Simulation summary

Compound  Space group  Functional  Remark  Enthalpy of mixing ΔH_mix from the F-43m end members CdS and CdSe [meV atom⁻¹]
tetragonal ordered CdSe0.5S0.5  P-4m2, #115  hybrid DFT (HSE06)  doubtful: it includes the strain energy of another functional's geometry  5.946